MgAg$_{2}$Sr$_{2}$O$_{2}$Se$_{2}$ in I4/mmm by MACE-MPA-0+D3(BJ) (machine-learned potential) -> Hill shear modulus 41.95 GPa, Young's modulus E in the Hill approximation 104.9 GPa, elastic stiffness c11 140.8 GPa, elastic stiffness c12 61.36 GPa, elastic stiffness c13 39.18 GPa, elastic stiffness c33 91.04 GPa
Y2ZrZn in P4mm by MACE-MPA-0 (machine-learned potential) (remark: without LO-TO splitting) -> highest phonon wavenumber at q = 0 (without LO–TO splitting) 140 cm-1